Q: What does r²SCAN+rVV10 give for an O atom (in CO2; bonded to C) of reacted CO2 (turned into C2H3O2 (with CH3 from the slab, on Si)) on α-cristobalite SiO<sub>2</sub> (101) with a trimethylsiloxy grafting density of 2.4 nm⁻² and a surface OH density of 2.4 nm⁻² (0.61 nm⁻² coverage) (remark: one of several forms of this termination; other products may be lower)?
A: The internuclear distance of the oxygen-carbon bond is 1.21 angstrom and the Δz above the uppermost heavy atom of the adsorbate-free surface is 0.8 angstrom.